PtSr₂Ge in Amm2 by rSCAN (remark: doubtful: it includes the strain energy of another functional's geometry) -> ΔHf -0.80 eV per atom
cubic strontium fluoride in Fm-3m, shear strain of +4.5% between the [001] and [110] directions by TPSS -> computed direct gap Eg,dir 7.627 eV